Computed values

crystal	system	method	remark	result
H-substituted cubic SrTiO₃ (Pm-3m) ([H] = 6.2×10²⁰ cm⁻³, 1.23% of O sites)	periodic dopants in charge state q = 0, undoped lattice parameters from r2SCAN, w/o SOC	TASK on r²SCAN geometries	the same calculation in HSE06 missed its lab check	E_F relative to the VB edge 2.908 eV; electron conductivity effective mass 0.778 m_e; plasma energy E_p without background dielectric screening 1.05 eV
InGaZnO₄ (R3m) containing 1.4×10²¹ cm⁻³ of As_Zn defects (11.1% of Zn sites)	crystal with distinct Ga and Zn layers, neutral supercell doping, frozen undoped r2SCAN lattice, site point group 1, scalar-relativistic (no SOC)	LAK on r²SCAN geometries	the same calculation in HSE06 missed its lab check; another form is close in energy, and other methods may prefer it	E_F relative to the VB edge 3.302 eV; optical band gap widening 1.334 eV; electron conductivity effective mass 0.497 m_e; plasma energy E_p without background dielectric screening 1.94 eV